First-principles data

Compound & Case & Method & Remark & Stable charge state at the VBM of amorphous ZrO₂ [e] & Stable charge q with the Fermi energy at the amorphous ZrO₂ conduction-band edge [e] \\
\hline
V_O with added F near the a-ZrO₂/a-Al₂O₃ interface & at a depth of 0.1 Å in amorphous Al₂O₃ from interface 1 & HSE06 & one site in one model; shallow levels aren't counted & 3 & 0.00 \\